At the a dielectric-dependent hybrid+SOC level, the β-Al1.25In0.5Ga0.25O3/β-(AlxGa1−x)2O3 (x = 0.25) heterojunction, coherently strained to (010)-oriented β-AlGaO3 shows a band offset CBM(β-Al0.5Ga1.5O3) − CBM(β-Al1.25In0.5Ga0.25O3) of 0.218 eV, a calculated band gap of β-Al1.25In0.5Ga0.25O3 of 5.68 eV and a calculated band gap of β-Al0.5Ga1.5O3 of 5.67 eV. According to r²SCAN, MoCoP2 (space group P63/mmc) has a shear modulus of elasticity of 131 GPa and a Young's modulus (Y) of 328 GPa. According to r2SCAN+rVV10 with HSE06 band edges, a cubic Li2Se (111)/rhombohedral Ga2O3 (0001) heterostructure has a band offset VBM(Li2Se) − VBM(Ga2O3) of 1.78 eV and a band offset CBM(Li2Se) − CBM(Ga2O3) of 0.826 eV. At the r2SCAN+rVV10 with HSE06 band edges level, a trigonal BaMg2As2 (10-11)/trigonal Tm2O2S (01-11) heterostructure (remark: 4f levels left out) shows a band offset VBM(BaMg2As2) − VBM(Tm2O2S) of 1.71 eV and a band offset CBM(BaMg2As2) − CBM(Tm2O2S) of -0.846 eV.